Calculated properties

r²SCAN+rVV10 run on ThZr3Bi [I4/mmm, #139] finished: density = 9.00 g/cc, atomization energy per atom = 5.70 eV atom⁻¹, density of states at the Fermi level = 0.73 per eV per atom
DFT-r2SCAN run on ThOTe [P4/nmm] finished: magnetic moment per atom = 0.0 Bohr magnetons per atom
golden rule with model ε(q) on k·p from HSE with spin-orbit coupling, exact exchange interpolated by composition run on Ga3InSb4 finished: log₁₀ Cn (direct Auger) = -27.51 cm⁶/s, log10 of the direct hhe Auger coefficient = -27.14 cm⁶/s
PBE (five facets) run on ZrC (B1) with the C-richness parameter set to 0 finished: proportion of the predominant facets = 73.3 %, average work function = 4.18 eV, surface stress (mean) = 2.04 N/m